First-principles data

At the DFT-r2SCAN level, MgCuAg2Ba2F14 (C2/c, monoclinic) shows a hole mass (along a) of 45 m_e.
At the r2SCAN+rVV10 level, CrSBr (Pmmn, orthorhombic) shows a hole mass (along b) of 0.50 m_e, a hole mass (along a) of 2.4 m_e and a hole mass (along c) of 2.4 m_e.